{"compound": "bare W(110) versus amorphous Si3N4 with 4.3 NH2 and 4.3 NH per nm²", "system": "initial uptake of (tert-butylimido)tris(dimethylamido)tantalum after the inhibitor aniline (100 Pa; a layer with a one-molecule gap in each cell wherever it stays), precursor at 10 Pa", "method": "transition-state theory on rev-vdW-DF2//r²SCAN+rVV10 (no better than guessing on published processes)", "remark": "this method missed its lab check on sticking probabilities; first steps on ideal surfaces, not a film's selectivity; one patch of a glass that a learned potential made; the limits are for a further step that takes 1 s or no time; the slab has a lower form; this approach missed its lab check on selectivity; uptake on W(110) may be too high", "lower limit of log10 of the uptake rate on W(110) over that on Si3N4 (250 °C)": -0.4, "lower limit of log10 of the uptake rate on W(110) over that on Si3N4 (350 °C)": -2.7, "upper limit of log10 of the uptake rate on W(110) over that on Si3N4 (250 °C)": 4.3, "upper limit of log10 of the uptake rate on W(110) over that on Si3N4 (350 °C)": 4.9}